Relaxed structures from a DFT study of interstitial Be at the P core of the 90° Shockley partial in InP (F-43m)

They can include metastable forms and reference structures, such as a clean host or a free molecule. Learned potentials proposed many of the starting structures, and made any amorphous part.

The defect in the dipole's cell (BeIn288P288, charge -3, net moment 1 μB), relaxed in r2SCAN:
577
Lattice="20.4103 -20.5032 0.021 22.9027 20.5032 -0.0398 0 0 16.707" pbc="T T T"
P 21.227 -17.521 0.034
In 23.618 -16.658 0.03
P 16.278 -14.102 0.026
P 23.511 -14.099 0.016
In 18.694 -13.247 0.025
P 11.417 -10.684 0.032
P 18.671 -10.682 0.016
In 13.839 -9.814 0.012
In 21.085 -9.826 0.011
P 21.129 -7.266 0.006
In 30.674 -6.46 0.01
In 8.953 -6.376 0.026
In 16.329 -6.402 0.005
In 23.54 -6.398 0
P 8.857 -3.818 0.029
P 16.476 -3.847 -0.001
In 3.979 -2.982 0.025
In 18.921 -2.988 0.004
P 19.347 -0.453 -0.001
In 1.166 0.43 0.046
In 8.197 0.407 0.046
In 21.755 0.44 -0.003
P 36.878 2.928 0
P 22.061 2.99 -0.01
In 31.876 3.804 0.009
In 39.288 3.834 0.002
In 17.373 3.91 -0.005
In 24.485 3.86 -0.013
P 24.595 6.419 -0.009
P 31.873 6.382 -0.005
P 17.438 6.451 -0.006
In 34.313 7.225 0.006
In 19.829 7.293 -0.011
In 27.021 7.259 -0.003
P 12.644 9.807 -0.019
P 19.84 9.841 -0.009
P 27.051 9.824 -0.006
In 15.051 10.619 -0.01
In 22.236 10.699 -0.01
In 29.472 10.679 0.001
P 15.027 13.151 0
P 29.442 13.243 -0.01
P 22.189 13.252 -0.01
In 17.4 14.045 -0.026
In 24.592 14.105 -0.012
P 24.475 16.659 -0.015
In 19.66 17.515 -0.03
In 33.076 -3.099 0.119
P 3.584 -0.441 0.096
In 14.531 0.601 0.202
P 33.381 -0.62 0.45
In 12.05 0.601 1.474
P 12.749 -3.727 1.938
In 12.669 -6.308 2.04
In 25.42 0.433 2.025
P 11.422 3.045 2.022
In 6.76 3.906 2.044
In 13.784 3.95 2.048
In 9.07 7.301 2.034
P 17.624 -17.516 2.127
In 20.028 -16.658 2.123
P 19.913 -14.099 2.111
P 27.089 -14.05 2.074
In 15.014 -13.299 2.117
In 22.316 -13.243 2.104
P 15.03 -10.707 2.105
P 22.283 -10.685 2.097
P 29.453 -10.663 2.075
In 31.86 -9.856 2.086
In 10.215 -9.78 2.123
In 17.454 -9.836 2.106
In 24.682 -9.816 2.093
P 17.511 -7.266 2.107
P 24.709 -7.265 2.089
P 31.853 -7.323 2.089
P 10.231 -7.189 2.112
In 34.264 -6.54 2.124
In 19.939 -6.407 2.098
In 27.109 -6.406 2.083
P 27.195 -3.858 2.08
P 5.235 -3.82 2.125
P 20.093 -3.846 2.101
In 36.627 -3.114 2.11
In 22.524 -2.966 2.086
In 29.599 -3.012 2.082
In 15.271 -2.933 2.064
P 36.618 -0.577 2.094
P 29.668 -0.453 2.058
P 15.89 -0.445 2.118
P 22.95 -0.428 2.068
In 18.259 0.428 2.107
In 40.887 0.434 2.087
P 32.971 2.894 2.133
P 4.401 2.98 2.092
P 18.5 2.985 2.08
P 25.703 2.987 2.058
In 35.538 3.628 2.103
In 28.169 3.79 2.067
In 20.894 3.86 2.082
P 35.502 6.262 2.084
P 21 6.417 2.079
P 28.241 6.374 2.07
P 13.84 6.482 2.076
In 30.674 7.23 2.105
In 16.245 7.275 2.084
In 23.404 7.281 2.081
P 16.244 9.816 2.091
P 23.435 9.84 2.081
P 30.702 9.817 2.087
In 18.634 10.677 2.081
In 25.847 10.697 2.081
P 18.587 13.223 2.082
P 25.815 13.258 2.081
In 20.97 14.099 2.078
In 28.231 14.122 2.084
P 20.847 16.649 2.074
In 23.233 17.512 2.07
P 22.894 20.061 2.076
P 34.26 -4.032 2.154
In 7.654 -2.918 2.156
Be 34.594 -0.55 2.212
In 4.816 0.435 2.16
In 31.974 0.477 2.233
P 7.266 -0.376 2.269
P 12.314 -0.423 3.859
P 33.402 -0.597 3.997
In 11.642 -2.89 4.097
P 14.919 2.974 4.12
In 10.267 3.949 4.121
P 10.26 6.49 4.121
P 21.236 -17.516 4.211
In 23.632 -16.655 4.203
P 16.28 -14.108 4.202
P 23.516 -14.098 4.192
In 18.694 -13.251 4.197
In 25.909 -13.231 4.179
P 11.419 -10.702 4.2
P 18.675 -10.689 4.189
P 25.869 -10.678 4.177
In 13.827 -9.787 4.183
In 21.087 -9.83 4.185
In 28.266 -9.824 4.167
P 21.135 -7.272 4.181
P 28.274 -7.283 4.167
P 13.855 -7.197 4.16
In 30.675 -6.457 4.17
In 16.303 -6.374 4.19
In 23.542 -6.396 4.178
In 9.031 -6.249 4.203
P 30.687 -3.928 4.168
P 37.739 -3.921 4.241
P 16.419 -3.809 4.194
P 23.679 -3.844 4.175
P 9.071 -3.641 4.212
In 33.062 -3.085 4.19
In 3.947 -2.99 4.202
In 18.886 -2.969 4.178
In 26.091 -2.97 4.188
P 3.567 -0.445 4.197
P 19.333 -0.436 4.231
P 26.431 -0.429 4.189
P 39.842 -0.431 4.229
In 1.159 0.434 4.191
In 14.707 0.401 4.195
In 21.762 0.436 4.166
P 36.877 2.926 4.194
P 22.079 2.987 4.16
P 29.338 2.952 4.188
P 7.879 3.109 4.154
In 17.307 3.837 4.16
In 39.283 3.831 4.173
In 24.506 3.85 4.154
P 31.87 6.348 4.209
P 17.406 6.395 4.171
P 24.613 6.417 4.158
In 34.308 7.201 4.171
In 12.656 7.306 4.163
In 19.801 7.26 4.167
In 27.039 7.27 4.153
P 12.645 9.84 4.162
P 19.824 9.815 4.169
P 27.079 9.844 4.161
In 15.052 10.642 4.186
In 22.221 10.684 4.168
In 29.503 10.721 4.171
P 15.028 13.172 4.21
P 22.175 13.239 4.168
P 29.511 13.306 4.164
In 17.406 14.049 4.192
In 24.576 14.095 4.166
P 24.45 16.649 4.164
In 19.672 17.52 4.183
In 28.871 0.399 4.333
In 37.406 0.39 4.268
In 31.835 3.756 4.258
In 8.377 0.594 4.396
In 10.857 0.595 5.663
P 30.31 -0.459 6.226
P 11.436 3.045 6.183
In 20.885 3.84 6.244
In 13.824 3.869 6.223
P 13.836 6.423 6.232
In 9.071 7.296 6.22
In 23.404 7.265 6.245
In 25.845 10.678 6.249
P 25.807 13.239 6.249
In 28.22 14.1 6.246
P 17.621 -17.513 6.312
In 20.026 -16.654 6.301
P 19.912 -14.094 6.289
P 27.089 -14.056 6.28
In 15.045 -13.258 6.288
In 22.318 -13.24 6.281
P 15.041 -10.68 6.268
P 22.287 -10.681 6.274
P 29.455 -10.663 6.254
In 10.217 -9.789 6.287
In 17.464 -9.831 6.275
In 24.686 -9.805 6.261
In 31.856 -9.837 6.266
P 17.516 -7.268 6.264
P 24.726 -7.253 6.263
P 31.844 -7.305 6.264
P 10.231 -7.196 6.286
In 34.233 -6.459 6.3
In 19.939 -6.412 6.266
In 27.133 -6.39 6.258
In 12.667 -6.313 6.271
P 20.08 -3.857 6.258
P 34.17 -3.933 6.325
P 5.213 -3.849 6.278
P 27.256 -3.845 6.26
P 12.737 -3.726 6.276
In 22.503 -2.982 6.257
In 36.508 -2.992 6.283
In 7.621 -2.926 6.277
In 15.239 -2.917 6.305
In 29.645 -2.901 6.256
P 36.187 -0.465 6.281
P 7.012 -0.435 6.325
P 22.876 -0.441 6.264
In 4.647 0.428 6.317
In 18.101 0.432 6.307
In 40.959 0.445 6.312
In 25.275 0.455 6.257
P 33.163 2.88 6.315
P 4.39 2.986 6.277
P 18.476 2.977 6.252
P 25.675 3 6.254
In 35.607 3.759 6.288
In 6.76 3.897 6.269
In 28.13 3.858 6.256
P 35.538 6.349 6.265
P 20.997 6.402 6.251
P 28.224 6.422 6.257
In 30.667 7.245 6.286
In 16.23 7.262 6.258
P 16.241 9.807 6.273
P 23.433 9.826 6.251
P 30.699 9.827 6.264
In 18.635 10.661 6.264
P 18.598 13.205 6.278
In 20.977 14.095 6.264
P 20.865 16.645 6.273
In 23.247 17.518 6.266
P 22.967 20.074 6.28
P 15.641 -0.379 6.42
In 33.613 0.311 6.398
P 10.587 -0.439 8.032
In 28.934 0.389 8.154
In 28.275 -9.81 8.341
P 28.292 -7.267 8.345
P 13.884 -7.246 8.337
In 23.539 -6.399 8.349
P 30.743 -3.892 8.335
P 23.669 -3.844 8.346
In 26.079 -2.96 8.32
In 11.272 -2.91 8.267
P 19.326 -0.457 8.348
P 26.464 -0.424 8.311
In 21.725 0.443 8.338
P 29.331 2.949 8.325
P 7.939 2.985 8.333
P 22.057 2.99 8.341
P 15 3.109 8.335
In 10.296 3.906 8.281
In 17.374 3.907 8.344
In 24.482 3.861 8.338
P 17.44 6.449 8.345
P 24.593 6.42 8.343
P 10.258 6.452 8.3
In 12.658 7.27 8.317
In 19.833 7.287 8.342
In 27.017 7.265 8.349
P 12.647 9.809 8.318
P 27.051 9.828 8.346
In 22.24 10.693 8.343
P 22.195 13.245 8.349
P 29.444 13.241 8.342
In 17.381 14.07 8.35
In 24.596 14.1 8.343
P 24.484 16.654 8.346
P 21.236 -17.518 8.391
In 23.625 -16.652 8.384
P 16.275 -14.1 8.382
P 23.517 -14.093 8.369
In 18.691 -13.246 8.377
In 25.898 -13.194 8.353
P 11.409 -10.698 8.381
P 18.67 -10.682 8.368
P 25.871 -10.649 8.351
In 13.831 -9.822 8.362
In 21.084 -9.826 8.361
P 21.128 -7.267 8.359
In 8.954 -6.377 8.376
In 16.322 -6.407 8.357
In 30.693 -6.428 8.351
P 16.467 -3.852 8.351
P 37.682 -3.896 8.371
P 8.858 -3.819 8.379
In 3.986 -2.982 8.382
In 18.91 -2.993 8.353
P 39.762 -0.442 8.37
In 1.194 0.436 8.425
In 8.202 0.409 8.395
In 37.316 0.355 8.366
P 36.876 2.922 8.372
In 31.836 3.7 8.38
In 39.277 3.836 8.36
P 31.872 6.311 8.36
In 34.294 7.207 8.351
P 19.844 9.834 8.351
In 15.039 10.664 8.353
In 29.474 10.675 8.354
P 14.996 13.205 8.38
In 19.632 17.51 8.35
In 33.127 -3.047 8.481
P 3.604 -0.44 8.458
In 14.533 0.599 8.551
P 33.758 -0.606 8.878
In 12.051 0.601 9.826
P 12.746 -3.729 10.291
P 29.881 -0.479 10.332
P 35.931 -0.525 10.301
P 27.089 -14.053 10.426
P 22.283 -10.684 10.448
P 29.452 -10.672 10.425
In 31.865 -9.882 10.427
In 24.682 -9.817 10.444
P 31.849 -7.355 10.421
P 24.712 -7.266 10.438
In 19.932 -6.41 10.449
In 27.114 -6.411 10.428
In 12.667 -6.309 10.392
P 27.199 -3.862 10.414
In 22.501 -2.971 10.432
In 29.602 -3.022 10.407
In 15.268 -2.935 10.418
P 22.867 -0.427 10.436
In 25.297 0.454 10.388
P 4.405 2.979 10.445
P 11.423 3.045 10.373
P 18.497 2.981 10.432
P 25.678 2.998 10.425
In 35.537 3.666 10.448
In 28.146 3.823 10.419
In 6.764 3.905 10.396
In 20.891 3.856 10.435
In 13.786 3.95 10.399
P 35.498 6.287 10.435
P 21.001 6.412 10.433
P 28.23 6.396 10.433
P 13.84 6.483 10.426
In 30.677 7.213 10.45
In 9.071 7.294 10.384
In 16.244 7.279 10.431
In 23.403 7.28 10.432
P 16.242 9.822 10.436
P 23.439 9.838 10.434
P 30.703 9.805 10.438
In 18.633 10.679 10.436
In 25.849 10.697 10.434
P 18.584 13.226 10.438
P 25.822 13.257 10.434
In 20.971 14.093 10.433
In 28.237 14.123 10.436
P 20.85 16.643 10.431
In 23.235 17.51 10.425
P 22.895 20.058 10.437
P 17.633 -17.515 10.476
In 20.033 -16.652 10.476
P 19.914 -14.095 10.462
In 15.013 -13.289 10.469
In 22.317 -13.241 10.456
P 15.028 -10.701 10.458
In 10.212 -9.782 10.471
In 17.452 -9.835 10.458
P 17.506 -7.266 10.459
P 10.229 -7.19 10.463
In 34.225 -6.487 10.516
P 20.076 -3.85 10.454
P 5.245 -3.821 10.478
In 36.503 -3.004 10.456
In 7.663 -2.919 10.508
P 15.884 -0.447 10.472
In 4.836 0.437 10.517
In 18.251 0.426 10.46
In 40.89 0.434 10.457
P 33.012 2.84 10.519
P 34.163 -3.963 10.612
P 7.282 -0.376 10.622
In 32.271 0.338 10.714
P 12.314 -0.422 12.214
In 28.792 0.417 12.409
In 37.203 0.38 12.389
P 23.51 -14.104 12.544
In 18.692 -13.252 12.548
In 25.903 -13.246 12.532
P 18.673 -10.689 12.541
P 25.853 -10.696 12.529
In 28.251 -9.864 12.518
In 13.827 -9.782 12.536
In 21.085 -9.832 12.536
P 21.13 -7.274 12.532
P 28.242 -7.328 12.517
P 13.854 -7.194 12.514
In 30.659 -6.584 12.512
In 16.301 -6.374 12.544
In 23.536 -6.402 12.523
P 30.627 -4.072 12.474
P 37.696 -3.873 12.542
P 23.663 -3.848 12.518
In 18.879 -2.971 12.536
In 26.072 -2.982 12.501
In 11.643 -2.889 12.452
P 3.582 -0.446 12.546
P 26.391 -0.434 12.501
P 39.694 -0.435 12.512
In 1.178 0.435 12.535
In 21.727 0.442 12.543
P 29.334 2.944 12.525
P 36.87 2.946 12.523
P 14.917 2.975 12.474
P 22.067 2.99 12.522
P 7.88 3.108 12.508
In 17.307 3.833 12.511
In 39.285 3.828 12.513
In 10.269 3.946 12.475
In 24.488 3.866 12.51
P 17.407 6.39 12.516
P 24.606 6.428 12.517
P 10.26 6.486 12.474
In 34.303 7.215 12.519
In 12.657 7.3 12.516
In 19.801 7.256 12.519
In 27.03 7.284 12.514
P 12.644 9.834 12.515
P 19.828 9.81 12.517
P 27.078 9.854 12.518
In 15.052 10.638 12.532
In 22.224 10.68 12.52
In 29.504 10.726 12.516
P 22.182 13.235 12.517
P 29.514 13.309 12.516
In 17.388 14.084 12.525
In 24.582 14.092 12.518
P 24.461 16.646 12.512
In 19.648 17.526 12.514
P 21.239 -17.518 12.561
In 23.634 -16.658 12.556
P 16.279 -14.108 12.55
P 11.415 -10.693 12.554
In 9.034 -6.249 12.556
P 16.414 -3.809 12.55
P 9.074 -3.641 12.567
In 3.956 -2.991 12.552
P 19.308 -0.436 12.597
In 14.707 0.402 12.551
In 31.848 3.738 12.601
P 31.871 6.334 12.56
P 15.024 13.169 12.557
In 32.93 -3.114 12.689
In 8.381 0.594 12.754
P 32.226 -0.624 13.239
In 10.858 0.595 14.021
P 30.208 -0.642 14.255
P 36.18 -0.469 14.546
P 11.436 3.045 14.539
P 17.618 -17.514 14.647
In 20.025 -16.658 14.648
P 19.907 -14.099 14.64
P 27.085 -14.063 14.634
In 15.066 -13.237 14.637
In 22.312 -13.248 14.634
P 15.049 -10.664 14.622
P 22.276 -10.689 14.628
P 29.45 -10.676 14.61
In 31.856 -9.864 14.629
In 10.218 -9.783 14.642
In 17.473 -9.822 14.628
In 24.675 -9.823 14.614
P 17.521 -7.261 14.618
P 24.701 -7.272 14.614
P 31.837 -7.332 14.632
P 10.232 -7.191 14.643
In 19.944 -6.408 14.62
In 27.108 -6.439 14.608
In 12.669 -6.31 14.627
P 20.086 -3.853 14.612
P 27.179 -3.888 14.596
P 5.214 -3.849 14.632
P 12.738 -3.723 14.633
In 29.588 -3.13 14.553
In 22.51 -2.98 14.61
In 36.49 -3.016 14.622
In 7.622 -2.927 14.632
P 22.891 -0.438 14.616
In 40.924 0.441 14.567
In 25.288 0.462 14.594
P 4.388 2.983 14.631
P 18.472 2.979 14.609
P 25.67 3.006 14.602
In 20.88 3.844 14.606
In 35.648 3.825 14.622
In 6.759 3.891 14.623
In 13.823 3.87 14.579
In 28.12 3.855 14.582
P 13.834 6.424 14.59
P 20.993 6.405 14.608
P 28.224 6.419 14.606
P 35.555 6.396 14.615
In 16.233 7.249 14.605
In 9.069 7.285 14.575
In 23.399 7.27 14.606
In 30.661 7.264 14.619
P 16.248 9.791 14.611
P 23.432 9.83 14.608
P 30.697 9.841 14.612
In 18.635 10.664 14.603
In 25.845 10.682 14.607
P 18.599 13.21 14.596
P 25.807 13.241 14.605
In 20.98 14.097 14.604
In 28.221 14.1 14.599
P 20.866 16.649 14.593
In 23.248 17.52 14.6
P 22.943 20.074 14.592
In 34.233 -6.508 14.657
P 34.169 -3.977 14.71
In 15.239 -2.916 14.663
P 7.012 -0.436 14.68
In 4.647 0.426 14.672
In 18.096 0.435 14.676
P 33.217 2.95 14.682
P 15.638 -0.377 14.78
In 33.802 0.441 14.931
P 10.583 -0.439 16.39
In 29.059 0.434 16.486
In 11.271 -2.909 16.624
P 26.569 -0.431 16.584
In 37.382 0.388 16.611
P 29.386 2.977 16.635
In 10.294 3.903 16.637
In 25.893 -13.202 16.707
P 25.862 -10.657 16.706
In 28.266 -9.824 16.696
P 28.271 -7.282 16.703
P 13.891 -7.239 16.692
P 30.69 -3.923 16.696
P 37.723 -3.919 16.673
P 23.678 -3.84 16.699
In 26.093 -2.965 16.687
P 39.814 -0.435 16.658
P 7.937 2.984 16.689
P 14.999 3.111 16.691
P 10.255 6.449 16.658
In 12.654 7.268 16.678
